crystal  system  functional  remark  result
amorphous InGaZnO4 quenched at 270 K/ps  O atom (bonded to 1 In, 1 Ga and 2 Zn; 2.62 Å from the defect) at an O vacancy holding one H (charge +1; as H on metal; the missing O was bonded to 1 In and 2 Zn; nearest metals Zn at 1.8 Å, In at 2.2 Å, Zn at 2.3 Å, In at 2.8 Å and Ga at 3.1 Å)  LAK on r²SCAN geometries  such values missed their lab check; a learned potential made the glass; includes a lasting rearrangement of the glass; the sign means little, as η is near 1  C_Q(¹⁷O) -3.10 MHz
a-In-Zn-O (cation ratio In:Zn = 1:2)  O atom (bonded to 3 In and 2 Zn; 2.98 Å from the defect) at interstitial H (charge -1; as a hydroxyl; nearest metals Zn at 2.4 Å, Zn at 2.5 Å, In at 2.6 Å, In at 2.6 Å and In at 2.8 Å)  HSE06 on r²SCAN geometries  such values missed their lab check; a learned potential made the glass; it may ionize in a larger cell; metals trap two of the electrons, and in HSE06 such forms are almost never as stable as charge +1; includes a lasting rearrangement of the glass  C_Q(¹⁷O) -2.19 MHz
a-In-Ga-O (cation ratio In:Ga = 3:1)  O atom (bonded to 4 In; 2.71 Å from the defect) at interstitial H (charge -1; as a hydroxyl; nearest metals In at 2.6 Å, In at 2.6 Å, In at 2.6 Å, In at 2.8 Å and In at 3.1 Å)  HSE06 on r²SCAN geometries  such values missed their lab check; a learned potential made the glass; it may ionize in a larger cell; metals trap two of the electrons, and in HSE06 such forms are almost never as stable as charge +1; includes a lasting rearrangement of the glass; the sign means little, as η is near 1  C_Q(¹⁷O) 2.94 MHz
amorphous In-Zn oxide (In:Zn = 1:3)  O atom (bonded to 4 In; 3.81 Å from the defect) at an O vacancy (charge 0; the missing O was bonded to 2 In and 2 Zn; nearest metals Zn at 1.6 Å, Zn at 1.8 Å, In at 1.9 Å, In at 2.8 Å and Zn at 2.9 Å)  r²SCAN  such values missed their lab check; a learned potential made the glass  C_Q(¹⁷O) 3.56 MHz; electric field gradient asymmetry parameter 0.88
amorphous phase of In-Ga-Zn-O with 1:3:6 cation stoichiometry  O atom (bonded to 1 Ga and 3 Zn; 2.61 Å from the defect) at an O vacancy holding one H (charge -1; as H on metal; the missing O was bonded to 2 Ga and 1 Zn; nearest metals Ga at 1.8 Å, Zn at 2.0 Å, Ga at 2.4 Å, Zn at 2.5 Å and Zn at 3.1 Å)  HSE06 on r²SCAN geometries  such values missed their lab check; a learned potential made the glass; it may ionize in a larger cell; metals trap two of the electrons, and in HSE06 such forms are almost never as stable as charge +1  C_Q(¹⁷O) 2.06 MHz
a-In-Zn-O (cation ratio In:Zn = 1:1)  O atom (bonded to 2 In and 2 Zn; 2.96 Å from the defect) at interstitial H (charge -1; as H on metal; nearest metals Zn at 1.7 Å, In at 1.8 Å, In at 3.1 Å, Zn at 3.1 Å and In at 3.3 Å)  HSE06 on r²SCAN geometries  such values missed their lab check; a learned potential made the glass; usually not the lowest form at this charge; includes a lasting rearrangement of the glass  C_Q(¹⁷O) 1.43 MHz
amorphous phase of In-Ga-Zn-O with 2:1:1 cation stoichiometry  O atom (bonded to 2 In and 1 Ga at 1.86 to 2.08 Å), quenched structure 1, no defects  r²SCAN with semicore states  such values missed their lab check; a learned potential made the glass  C_Q(¹⁷O) 4.34 MHz
amorphous phase of In-Ga-Zn-O with 3:1:1 cation stoichiometry  O atom (bonded to 2 In, 1 Ga and 1 Zn; 2.37 Å from the defect) at interstitial H (charge +1; as a hydroxyl; nearest metals In at 2.5 Å, In at 2.8 Å, In at 2.9 Å, In at 3.1 Å and In at 3.1 Å)  r²SCAN  such values missed their lab check; a learned potential made the glass; the sign means little, as η is near 1  C_Q(¹⁷O) 2.71 MHz; electric field gradient asymmetry parameter 0.94
amorphous Ga-Zn oxide (Ga:Zn = 5:1)  O atom (bonded to 3 Ga at 1.84 to 2.07 Å), defect-free, quenched sample 2  r²SCAN with semicore states  such values missed their lab check; a learned potential made the glass  C_Q(¹⁷O) 5.41 MHz
amorphous phase of In-Ga-Zn-O with 4:2:3 cation stoichiometry  O atom (bonded to 3 In and 1 Zn; 3.91 Å from the defect) at interstitial H (charge -1; as a hydroxyl; nearest metals In at 2.6 Å, In at 2.7 Å, In at 2.8 Å, In at 2.8 Å and Zn at 3.1 Å)  HSE06 on r²SCAN geometries  such values missed their lab check; a learned potential made the glass; it may ionize in a larger cell; metals trap two of the electrons, and in HSE06 such forms are almost never as stable as charge +1; includes a lasting rearrangement of the glass; the sign means little, as η is near 1  C_Q(¹⁷O) 2.44 MHz
amorphous In-Ga-Zn oxide (In:Ga:Zn = 2:1:2)  O atom (bonded to 3 In and 1 Zn; 3.65 Å from the defect) at interstitial H (charge -1; as H on metal; nearest metals Zn at 1.7 Å, In at 1.8 Å, In at 2.4 Å, In at 3.1 Å and Zn at 3.6 Å)  r²SCAN  such values missed their lab check; a learned potential made the glass; usually not the lowest form at this charge  C_Q(¹⁷O) 1.23 MHz; electric field gradient asymmetry parameter 0.77